GGA-PBEsol run on PdCo2 (C2/c) finished: mean distance from the Co site to its 12 nearest neighbours = 2.561 Å
GGA-PBEsol run on Ag3Co3Sn2 (Pm) finished: mean distance from the Co site to its 12 nearest neighbours = 2.769 Å